Calculated properties

crystal; space group; case; method; remark; result
wurtzite GaN; P63mc; Al on Ga's site next to interstitial F, charge 0, spin 1/2, about Cs symmetry, nucleus: Al with 1 F at 1.72 Å and 3 N at 1.87 to 1.88 Å, part of the defect, 3.11 Å from the atom with the most spin; HSE06; "this charge is never the stable one; the isotropic part lacks core polarization"; "principal ²⁷Al hyperfine value (smallest in size) -1.49 MHz; principal ²⁷Al hyperfine value (middle in size) -3.30 MHz; principal ²⁷Al hyperfine value (largest in size) -3.58 MHz"
β-phase Ga2O3(010) surface after hydroxylation, with areal densities of 5.8 nm⁻² for terminal OH and 5.8 nm⁻² for bridging OH; -; "reaction O-SnMe(NMe2)2* + H2O → O-SnMe(NMe2)(OH)* + HNMe2 (co-reactant's ligand exchange; following O-H* + SnMe(NMe2)3 → O-SnMe(NMe2)2* + HNMe2; the grafted Sn is bonded to one O and one OH of the surface), slab model with a 1.37 nm² lateral cell"; HSE06-D3(BJ)//r²SCAN+rVV10; not checked against measurements; "adsorption energy before reaction (negative if bound) -0.73 eV; reaction energy (from the separated reactants to the separated products) -0.78 eV; reaction energy (from the separated reactants to the separated products, at the best site found) -0.91 eV; reaction energy (from the separated reactants to the adsorbed products, before desorption) -0.52 eV"